Computed values

According to PBE0, Sc2Al3BN6 (space group Cm, No. 8) has a calculated band gap of 4.64 eV.
According to PBE, Y2Sc3Al2N7 (space group Imm2) has a calculated band gap of 0.45 eV.